## CdTe(110) contacted by Pt
r2SCAN results
energy per unit interface area: 0.49 J/m^2

## ZnO(0001) contacted by FeB4
r2SCAN results
energy per unit interface area: 0.24 J/m^2

## AlGaAs2(001) contacted by ZrIr3
r2SCAN results
energy per unit interface area: 0.34 J/m^2

## Si(111) contacted by CoSi2, with interfacial In
r2SCAN results
energy per unit interface area: 0.87 J/m^2

## 3C-SiC(110) contacted by MoNi3
r2SCAN results
energy per unit interface area: 1.93 J/m^2

## AlP(001) contacted by Ru
r2SCAN results
energy per unit interface area: 1.28 J/m^2

## GaAs(001) contacted by NbSi2
r2SCAN results
energy per unit interface area: 1.46 J/m^2

## IrGa on InGaAs2(110)
r2SCAN results
energy per unit interface area: 0.73 J/m^2

## ZnSe(001) contacted by Pt2Si
r2SCAN results
energy per unit interface area: 0.92 J/m^2

## TaAl3 on AlGaSb2(001)
r2SCAN results
energy per unit interface area: 1.38 J/m^2

## PtGe2 on Cd2SeTe(110)
r2SCAN results
energy per unit interface area: 0.83 J/m^2

## Si(001) contacted by NiAl
r2SCAN results
energy per unit interface area: 1.10 J/m^2